Simulation summary

[DFT-r2SCAN] InAlB2N4 (Pmm2, No. 25), neutral missing Al atom (VAl), 32-atom supercell: total spin magnetic moment of the cell = 1 μB, largest atomic spin magnetic moment = 0.349 μB
[rev-vdW-DF2+U] orthorhombic copper germanate, Pt at the Ge position (PtGe), 1 out of 8 (remark: not the ground state): total spin magnetic moment of the cell = 8 μB, largest atomic spin magnetic moment = 0.688 μB
[Hartree-Fock] InAl2P3 (R3, No. 146), Ge at the Al position (GeAl) (site 1 of 2), 1 out of 16: total spin magnetic moment of the cell = 1 μB, largest atomic spin magnetic moment = 0.190 μB
[r2SCAN+D3(BJ)-ATM] CaF2 (calcium fluoride) (P-62m, No. 189), neutral missing F atom (VF) (4-fold site), 54-atom supercell: total spin magnetic moment of the cell = 1 μB, largest atomic spin magnetic moment = 0.057 μB
[DFT-r2SCAN] InGa3P2As2 (Pmm2), neutral P vacancy (next to 2 Ga and 2 In), 32-atom cell (remark: doubtful: two programs disagree under PBEsol): total spin magnetic moment of the cell = 0.923 μB
[DFT-PBEsol] Ba3Mn2WO9 (P-3m1, No. 164), Mg at the Mn position (MgMn), 1 out of 4: total spin magnetic moment of the cell = 11 μB, largest atomic spin magnetic moment = 3.465 μB
[DD-RSH-CAM] α-silicon nitride, In at the Si position (InSi) (site 2 of 2), 1 out of 12: total spin magnetic moment of the cell = 1 μB, largest atomic spin magnetic moment = 0.271 μB
[mBEEF] SrSnO3 (strontium stannate) (Imma, No. 74), P at the O position (PO) (4-fold site), dopant: P, 4.17%: total spin magnetic moment of the cell = 1 μB, largest atomic spin magnetic moment = 0.353 μB
[r2SCAN+rVV10] Rb2PtTe2 (C2/m, No. 12), Li at the Pt position (LiPt), 1 out of 7 (remark: doubtful): total spin magnetic moment of the cell = 1 μB
[DFT-r2SCAN] Zr2CrZn (P4/mmm, No. 123), Ni at the Cr position (NiCr), 1 out of 8 (remark: doubtful: two programs disagree under PBEsol): total spin magnetic moment of the cell = 13.55 μB
[PBEsol+U+SOC] Ca2SnO4 (calcium orthostannate) (Pbam, No. 55), Rh at the Ca position (RhCa), 1 out of 8: total spin magnetic moment of the cell = 2.953 μB, largest atomic spin magnetic moment = 2.138 μB, max. abs. orbital moment on a single atom = 0.253 μB
[DFT-PBEsol] K2AcLaS4 (P2/m), Ba substituting for La, 1 in 4 (remark: doubtful: the moment doesn't fit the electron count, so bands are partly filled on this k-mesh): total spin magnetic moment of the cell = 0.658 μB, largest atomic spin magnetic moment = 0.073 μB
[vdW-DF2] ZnIn2Se4 (zinc indium selenide) (P-42m, No. 111), P at the Se position (PSe), 1 out of 16: total spin magnetic moment of the cell = 1 μB, largest atomic spin magnetic moment = 0.735 μB
[DD-RSH-CAM] Be2SeTe (P-4m2, No. 115), neutral Be self-interstitial (Be_i), 32-atom supercell (remark: doubtful): total spin magnetic moment of the cell = 0.250 μB, largest atomic spin magnetic moment = 0.038 μB
[mBEEF] Cd2HgZn3Se6 (P3m1, No. 156), Sb at the Cd position (SbCd) (site 2 of 2), dopant: Sb, 25% (remark: doubtful): total spin magnetic moment of the cell = 0.494 μB, largest atomic spin magnetic moment = 0.102 μB
[AM05] LiVN2 (I-42d, No. 122), Sn at the vanadium position (Sn_V), 1 out of 10: total spin magnetic moment of the cell = 0.946 μB, largest atomic spin magnetic moment = 0.065 μB